Q: What does r2SCAN+rVV10 give for wurtzite GaN doped with 33.3% Lu on the cation sites ((0001) film, ε<sub>xx</sub> = ε<sub>yy</sub> = 0%, single SQS cell (Ga<sub>32</sub>Lu<sub>16</sub>N<sub>48</sub>), lowest unconstrained switching pathway found, 48 f.u. switched)?
A: The volume per cation site (at the transition state) is 26.10 Å³, the c/a ratio (at the transition state) is 1.592 and the calculated band gap (at the transition state) is 2.1 eV.